Computed values

formula, space group, method, remark, energy relative to the composition-weighted average of Ba2Zn4AlSn3 and Sr2Zn4AlSn3 in their P-4m2 forms [meV per atom]
Sn6Al2Zn8SrBa3, #42, DFT (LDA), doubtful: it includes the strain energy of another functional's geometry, 2.322